Formula  Symmetry  Theory  Remark  Mixing energy relative to Li2SnF6 and Li2SiF6 in the P321 structure [meV/atom]
trigonal SnLi6Si2F18  No. 143  optB88-vdW  doubtful: it includes the strain energy of another functional's geometry  3.895